Simulation summary

At the PBE level, Sn5GaCs (space group I-4m2) shows a ΔEf of -0.11 eV per atom.